Calculations on Li2ZnCoF6 (R3) with r²SCAN+U yield a T_CW of -0.95 K.

Calculations on Sc4NiIr2Zn (R-3m) with DFT-r2SCAN yield an energy width ΔE of the hyperbolic window of 0.00 eV and a mean interband ε″ (800–2500 nm) of 35.

With r²SCAN+U+rVV10, we obtain for rhombohedral Cs2HgMoCl6 (R-3m, #166) an average volume per atom of 30.8 A^3/atom.

With DFT-r2SCAN, we obtain for hexagonal Sc5Sn3P (P63/mcm, #193) a formation energy from the elements of -0.98 eV per atom.

With r²SCAN+rVV10, we obtain for monoclinic Y4Bi2PSe (P2/m, #10) a plasma frequency of 3.41 eV, a root-mean-square Fermi velocity of 6.63 ×10⁵ m/s, a product of resistivity and mean free path of 28.4 ×10⁻¹⁶ Ω m², a ħω_p,min of 3.22 eV, a largest principal plasma frequency of 3.53 eV and a resistivity × MFP along the best axis of 27.2 ×10⁻¹⁶ Ω m².

With DFT-r2SCAN, we obtain for cubic NiV2S4 (Fd-3m, #227) a mass per unit volume of 4.11 g/cm³.

Calculations on monoclinic BaNi(PO4)2 (C2/m, #12) with r²SCAN+U yield an average electron effective mass of 2.40 m₀.

With r²SCAN+U, we obtain for KNaVO3 (C2/c) an electron effective mass at 16° from the c axis of 3.7 m₀, an electron effective mass along b of 8.1 m₀ and an effective electron mass at 16° to the a* axis of 22 m₀.

With DFT-r2SCAN, we obtain for tetragonal Fr2AmF8 (I4/mmm, #139) a mean Bader effective charge Q_B of Fr of 0.98 e, a mean Bader effective charge Q_B of Am of 2.92 e and a mean Bader effective charge Q_B of F of -0.61 e.

With DFT-r2SCAN, we obtain for hexagonal Sc6NiGe2 (P-62m, #189) a modulus of elasticity in shear of 36.4 GPa, a Young's modulus (Y) of 95.5 GPa, a Poisson coefficient of 0.31, a mass per unit volume of 4.35 g/cm³, a bulk modulus of elasticity of 83.2 GPa and a universal elastic anisotropy (A_U) of 2.0.

With DFT-r2SCAN, we obtain for tetragonal FePt2Zn (I4/mmm, #139) a formation energy from the elements of -0.49 eV per atom.

Calculations on tetragonal Y2Pd2O5 (P42/m, #84) with DFT-r2SCAN yield an energy spacing of the two uppermost valence bands of 0.09 eV.

With r²SCAN+rVV10, we obtain for orthorhombic CsBi3S5 (Pnma, #62) an occupation n_5p per Cs atom of 6.0, an occupied Cs 5p band centre relative to the VBM of -7.91 eV, an occupation n_6s per Bi atom of 2.0, an occupied Bi 6s band centre relative to the VBM of -9.79 eV, an occupation n_6p per Bi atom of 2.2 and an occupation n_3p per S atom of 4.8.

With DFT-r2SCAN, we obtain for hexagonal Sn7Cl2F12 (P-6, #174) an average QTAIM atomic volume of Sn of 20.3 Å³, an average QTAIM atomic volume of Cl of 28.7 Å³ and an average QTAIM atomic volume of F of 14.0 Å³.

Calculations on orthorhombic PdPt6Sb2 (Immm, #71) with DFT-r2SCAN yield a formation energy from the elements of -0.14 eV per atom.

With DFT-r2SCAN, we obtain for trigonal TlCaBiF6 (P-31c, #163) an average QTAIM atomic volume of Tl of 32.8 Å³, an average QTAIM atomic volume of Ca of 12.1 Å³, an average QTAIM atomic volume of Bi of 18.4 Å³ and an average QTAIM atomic volume of F of 18.8 Å³.

With DFT-r2SCAN, we obtain for Mn2PdPt5 (Pbam) an orbital-resolved DOS at E_F for Mn 3d (eV⁻¹ per Mn atom) of 0.22, an orbital-resolved DOS at E_F for Pd 4d (eV⁻¹ per Pd atom) of 0.73 and an orbital-resolved DOS at E_F for Pt 5d (eV⁻¹ per Pt atom) of 0.80.

With r²SCAN+rVV10, we obtain for triclinic Bi2ZnF12 (P-1, #2) a Bi-site V_zz of 13.1 ×10²¹ V/m², an EFG asymmetry (Bi) of 0.36, a modulus of the bismuth nuclear quadrupole coupling e²Qq/h of 134 MHz, a highest nuclear quadrupole resonance frequency of bismuth of 22.1 MHz, a Zn-site V_zz of -1.22 ×10²¹ V/m² and an EFG asymmetry (Zn) of 0.73.

Calculations on hexagonal YFeCo3B (P6/mmm, #191) with DFT-r2SCAN yield an occupation n_4d per Y atom of 2.3, an yttrium 4d band centre (filled states only, Fermi level at zero) of -2.79 eV, an occupation n_3d per Fe atom of 6.6, an iron 3d band centre (filled states only, Fermi level at zero) of -3.20 eV, an occupation n_3d per Co atom of 7.8 and a cobalt 3d band centre (filled states only, Fermi level at zero) of -2.50 eV.

Calculations on trigonal Hf3VP4 (P3m1, #156) with DFT-r2SCAN yield an occupation n_5d per Hf atom of 3.1, an occupation n_3d per V atom of 3.9, a vanadium 3d band centre (filled states only, Fermi level at zero) of -2.23 eV, an occupation n_3p per P atom of 3.8 and a phosphorus 3p band centre (filled states only, Fermi level at zero) of -4.16 eV.

With DFT-r2SCAN, we obtain for tetragonal Zr2Ti5Co2Zn (P4/mbm, #127) a plasma frequency of 2.54 eV, a root-mean-square Fermi velocity of 1.95 ×10⁵ m/s, a product of resistivity and mean free path of 16.7 ×10⁻¹⁶ Ω m², a ħω_p,min of 1.66 eV, a largest principal plasma frequency of 3.73 eV and a resistivity × MFP along the best axis of 8.82 ×10⁻¹⁶ Ω m².

Calculations on LiTlSr2Br6 (R3) with r²SCAN with spin–orbit coupling yield a spin splitting ΔE_VB of 31 meV, a SOC-induced conduction-band spin splitting of 15 meV and a conduction-band spin-splitting constant α of 0.22 eV Å.

Calculations on KPSeS2 (Immm) with r²SCAN+rVV10 yield an electron effective mass along the c axis of 0.51 m₀, an effective electron mass in the a direction of 0.59 m₀ and an electron effective mass along b of 1.5 m₀.

Calculations on monoclinic SrSO4 (P21/c, #14) with DFT-r2SCAN yield an average QTAIM atomic volume of Sr of 16.4 Å³, an average QTAIM atomic volume of S of 3.4 Å³ and an average QTAIM atomic volume of O of 15.0 Å³.